Crystal	System	Method	Remark	Result
Ru(EtCp)2 adsorbed on hydroxylated wurtzite ZnO(0001), with 5.6 bridging OH per nm²	coverage 0.92 per nm², intact	RPBE-D3//r2SCAN+rVV10	not checked against measurements; the slab has an unscreened polarization field	adsorption energy, negative when adsorption is favourable -1.22 eV
CO adsorbed on amorphous Si3N4 with 4.3 F and 4.3 NH per nm²	coverage 0.86 per nm², intact	RPBE-D3//r2SCAN+rVV10	not checked against measurements; one small patch, and a learned potential made the glass; the surface is metastable, as it has a lower form; at best metastable, as a reacted form is lower in r2SCAN+rVV10	adsorption energy, negative when adsorption is favourable -0.25 eV
H2 adsorbed on Ru(0001) precovered with 2.5 (MeCp) per nm²	1.59 nm² cell	RPBE//rev-vdW-DF2	the same calculation in rev-vdW-DF2 missed its lab check on clean surfaces; an adsorbed state may be short-lived	surface binding energy of the adsorbate, Eb (negative if bound) -0.01 eV
Sn(NMe2)4 adsorbed on hydroxylated rutile SnO2(110), with 4.7 terminal OH and 4.7 bridging OH per nm²	coverage 0.78 per nm², intact	r2SCAN+rVV10	not checked against measurements; depends on the slab's thickness; at best metastable, as a reacted form is lower in r2SCAN+rVV10	adsorption energy, negative when adsorption is favourable -1.02 eV
SiHCl3 adsorbed on Ni-terminated δ-Ni2Si(100) (axes b < a < c) precovered with 22.9 Ni per nm²	1.05 nm² cell	optB88-vdW//rev-vdW-DF2	the same calculation in rev-vdW-DF2 missed its lab check on clean surfaces; an adsorbed state may be short-lived; it may split as it lands	surface binding energy of the adsorbate, Eb (negative if bound) -1.03 eV
SnCl4 adsorbed on the clean m-ZrO2(-111) surface	coverage 0.75 per nm², intact	ωB97M-V//r2SCAN+rVV10	not checked against measurements	adsorption energy, negative when adsorption is favourable -2.85 eV
MoO2Cl2 adsorbed on a diamond (111) slab with each outermost C capped by one H	coverage 1.14 per nm², intact	RPBE-D3//r2SCAN+rVV10	not checked against measurements; the gap nearly closes, so it's sensitive to the cell and method	adsorption energy, negative when adsorption is favourable -0.43 eV
atomic I adsorbed on Al-terminated Al3Ta(110) precovered with 6.5 I per nm²	1.4 nm² cell	r2SCAN+rVV10//rev-vdW-DF2	the same calculation in rev-vdW-DF2 missed its lab check on clean surfaces; the layer rearranges into a higher form than its reference, and a lower one may exist; an adsorbed state may be short-lived; the layer has a lower arrangement that the search missed	surface binding energy of the adsorbate, Eb (negative if bound) -1.54 eV; E_ads − E_ads(clean surface), positive if weaker 1.37 eV
SiMe3Cl adsorbed on bare tetragonal SrTiO3(001), TiO2-ended	coverage 0.83 per nm², intact	RPBE-D3//r2SCAN+rVV10	not checked against measurements; the real surface's reconstruction is left out; at best metastable, as a reacted form is lower in r2SCAN+rVV10	adsorption energy, negative when adsorption is favourable -0.74 eV
Rh(CH2CHCH2)(CO)2 adsorbed on Rh(211) precovered with 7.5 O per nm²	1.07 nm² cell	r2SCAN+rVV10//rev-vdW-DF2	the same calculation in rev-vdW-DF2 missed its lab check on clean surfaces; the layer rearranges into a higher form than its reference, and a lower one may exist; the slab's lower magnetic state isn't used	surface binding energy of the adsorbate, Eb (negative if bound) -3.00 eV
MoO2Cl2 adsorbed on amorphous Ta2O5 with 4.7 OH per nm²	coverage 0.79 per nm², intact	ωB97M-V//r2SCAN+rVV10	not checked against measurements; distant slab atoms move, so it may depend on the cell's size; one small patch, and a learned potential made the glass; the surface is metastable, as it has a lower form	adsorption energy, negative when adsorption is favourable -1.57 eV
SiH2Cl2 adsorbed on Si-terminated MnP-type RhSi(011) (axes b < a < c) precovered with 20.2 Rh per nm²	1.58 nm² cell	rev-vdW-DF2	this method missed its lab check on clean surfaces; an adsorbed state may be short-lived; it may split as it lands	surface binding energy of the adsorbate, Eb (negative if bound) -0.88 eV
Ta(CH3)3Cl2 adsorbed on the Si-terminated TaSi2(10-12) surface precovered with 11.8 Si atoms/nm²	1.53 nm² cell	rev-vdW-DF2	this method missed its lab check on clean surfaces	surface binding energy of the adsorbate, Eb (negative if bound) -0.74 eV; E_ads − E_ads(clean surface), positive if weaker 0.50 eV
Si3H8 on the Si-terminated CoSi2(111) surface bearing 0.7 1,4-diisopropyl-1,4-diazabutadiene ligands per nm²	1.49 nm² cell, iPr-dad: 1,4-diisopropyl-1,4-diazabutadiene	rev-vdW-DF2	this method missed its lab check on clean surfaces	surface binding energy of the adsorbate, Eb (negative if bound) -0.69 eV
Zn(C2H5)2 adsorbed on Ir(111) precovered with 1.9 hfac per nm²	1.61 nm² cell, hfac: hexafluoroacetylacetonate	rev-vdW-DF2	this method missed its lab check on clean surfaces	surface binding energy of the adsorbate, Eb (negative if bound) -1.81 eV
SiHMe3 adsorbed on Si(111), with one Cl on each top Si atom	coverage 0.87 per nm², intact	rev-vdW-DF2//r2SCAN+rVV10	not checked against measurements	adsorption energy, negative when adsorption is favourable -0.28 eV
SiH3(NiPr2) on the GaN(0001) surface with 3/4 ML OH and 1/4 ML H2O on the top Ga atoms	coverage 0.95 per nm², intact	rev-vdW-DF2//r2SCAN+rVV10	not checked against measurements; the slab has an unscreened polarization field; the surface is metastable, as it has a lower form	adsorption energy, negative when adsorption is favourable -0.46 eV
Ni(Me-amd)2 adsorbed on Ni/Si-terminated NiSi(111) precovered with 2.6 H per nm²	1.54 nm² cell, Me-amd: N,N'-dimethylacetamidinate	r2SCAN+rVV10//rev-vdW-DF2	the same calculation in rev-vdW-DF2 missed its lab check on clean surfaces	surface binding energy of the adsorbate, Eb (negative if bound) -4.95 eV; E_ads − E_ads(clean surface), positive if weaker 0.38 eV
Al(CH3)2Cl on NiAl(110) with mixed Al/Ni termination and a Me-amd precoverage of 3.0 per nm²	1.64 nm² cell, Me-amd: N,N'-dimethylacetamidinate	r2SCAN+rVV10//rev-vdW-DF2	the same calculation in rev-vdW-DF2 missed its lab check on clean surfaces	surface binding energy of the adsorbate, Eb (negative if bound) -0.56 eV
InMe3 adsorbed on bare α-Al2O3(1-102)	coverage 0.82 per nm², intact	r2SCAN+rVV10	not checked against measurements	adsorption energy, negative when adsorption is favourable -1.84 eV
(dimethylamino)trimethylsilane adsorbed on clean Cu(110)	coverage 0.93 per nm², intact	r2SCAN+rVV10	this method missed its lab check	adsorption energy, negative when adsorption is favourable -1.30 eV
BH3 adsorbed on a (321) molybdenum surface already carrying 1.8 acetylacetonate groups per square nanometer	1.67 nm² cell, acac: acetylacetonate	r2SCAN+rVV10//rev-vdW-DF2	the same calculation in rev-vdW-DF2 missed its lab check on clean surfaces; the layer has a lower arrangement that the search missed	surface binding energy of the adsorbate, Eb (negative if bound) -3.27 eV
Ru/Si-terminated CsCl-type RuSi(110) precovered with 7.2 Cl per nm², with SiH3Cl adsorbed	0.97 nm² cell	optB88-vdW//rev-vdW-DF2	the same calculation in rev-vdW-DF2 missed its lab check on clean surfaces; the layer rearranges into a higher form than its reference, and a lower one may exist	surface binding energy of the adsorbate, Eb (negative if bound) -0.74 eV
Si2H6* on (CH3)3CN-precovered Si-terminated t-MoSi2(112) (2.4 (CH3)3CN per nm²)	1.65 nm² cell	rev-vdW-DF2	this method missed its lab check on clean surfaces	surface binding energy of the adsorbate, Eb (negative if bound) -0.34 eV
CH4 adsorbed on Al-terminated γ-TiAl(110) precovered with 4.4 Al(CH3) per nm²	1.37 nm² cell	r2SCAN+rVV10//rev-vdW-DF2	the same calculation in rev-vdW-DF2 missed its lab check on clean surfaces; the slab's lower magnetic state isn't used	surface binding energy of the adsorbate, Eb (negative if bound) -0.15 eV; E_ads − E_ads(clean surface), positive if weaker -0.03 eV
SiMe3(NMe2) adsorbed on hydroxylated MgO(111), with 13.1 bridging OH per nm²	coverage 1.09 per nm², intact	r2SCAN+rVV10	not checked against measurements	adsorption energy, negative when adsorption is favourable -0.64 eV
hexafluorobutadiene/clean Pd(111)	coverage 0.95 per nm², intact	r2SCAN+rVV10	this method missed its lab check	adsorption energy, negative when adsorption is favourable -2.77 eV
Al(C2H5)2Br adsorbate on D0₂₃-type ZrAl3(110), Al termination	-	r2SCAN+rVV10//rev-vdW-DF2	the same calculation in rev-vdW-DF2 missed its lab check; some starts fell apart, so it may be short-lived	surface binding energy of the adsorbate, Eb (negative if bound) -1.82 eV; ΔEf [Al(s), HBr(g), CH4(g), H2(g) reference] 0.18 eV
SiMe3Cl adsorbed on Ge(110), with one H on each top Ge atom	coverage 0.74 per nm², intact	r2SCAN+rVV10	not checked against measurements	adsorption energy, negative when adsorption is favourable -0.30 eV
SiHCl3 on Si-terminated Mo3Si(110) with 7.4 Br atoms per nm² preadsorbed	1.35 nm² cell	r2SCAN+rVV10//rev-vdW-DF2	the same calculation in rev-vdW-DF2 missed its lab check on clean surfaces	surface binding energy of the adsorbate, Eb (negative if bound) -0.35 eV
SiMe3(NMe2) adsorbed on a free monolayer of MoSe2	coverage 0.66 per nm², intact	RPBE-D3//r2SCAN+rVV10	not checked against measurements	adsorption energy, negative when adsorption is favourable -0.63 eV
adsorbed MoOBr3 on Si-terminated Mo5Si3(110)	-	RPBE//rev-vdW-DF2	the same calculation in rev-vdW-DF2 missed its lab check	surface binding energy of the adsorbate, Eb (negative if bound) -1.78 eV; ΔEf [Mo(s), HBr(g), H2O(g), H2(g) reference] -2.70 eV